{"compound": "Sc₂Ni₄GaGe₃", "space_group": "#115", "system": "Zn on the Ga site (Zn(Ga)), substitution level 1/4", "method": "r²SCAN+rVV10", "density of states within about 0.4 eV of the Fermi level [states/eV per atom]": 0.588}
{"compound": "Mg₂PtPd₃", "space_group": "#65", "system": "neutral Pt-on-Mg antisite (Pt(Mg)), 36-atom host supercell", "method": "hybrid DFT (HSE06)", "density of states within about 0.4 eV of the Fermi level [states/eV per atom]": 0.344}
{"compound": "Ni₄Cu₄AlIn₅", "space_group": "#38", "method": "DFT (r2SCAN)", "density of states within about 0.4 eV of the Fermi level [states/eV per atom]": 0.377, "energy of mixing from Ni2Cu2Al3 and Ni2Cu2In3 in the I4mm structure [meV/atom]": 23.17}
{"compound": "Pt₅AlSn", "space_group": "#123", "system": "neutral Al vacancy (V(Al)), 28-atom host supercell", "method": "WC", "density of states within about 0.4 eV of the Fermi level [states/eV per atom]": 0.709}